vdW-DF-cx predicts that GaIn2O6Sc (space group R3) has a CBM effective mass of 0.27 m_0.
revTPSS gives ordered Ga0.75Al0.25P (space group R3m) (+2.4% biaxial strain parallel to (0001), zero out-of-plane strain) a CBM effective mass of 0.19 m_0.